{"compound": "2H-WS2", "space_group": "P63/mmc", "system": "F(S)", "method": "DD-RSH-CAM", "r_min(F–W), charge state q = +1 [Å]": 2.20, "F off-site displacement, q = +1 [Å]": 0.33, "r_min(F–W), charge state q = 0 [Å]": 2.13, "F off-site displacement, q = 0 [Å]": 0.40, "r_min(F–W), charge state q = -1 [Å]": 2.14, "F off-site displacement, q = -1 [Å]": 0.55}